## α-quartz SiO2, pair made of a C-on-Si substitution and a C-on-O substitution (CSi–CO), charge 0, C1 symmetry, local vibrational mode: the 2nd highest of 3
r²SCAN results
remark: its lab check passed, but had no case like this
¹²C→¹³C isotope shift of the harmonic frequency with both defect C atoms substituted: -26.8 cm-1

## monoclinic HfO2, pair made of a Si-on-Hf substitution and a Ca-on-Hf substitution (SiHf–CaHf), charge -2, C1 symmetry, local vibrational mode: the 2nd highest of 2
r²SCAN results
remark: its lab check passed, but had no case like this; the structure may be metastable in r2SCAN
Δω_harm (²⁸Si→³⁰Si at defect Si): -6.2 cm-1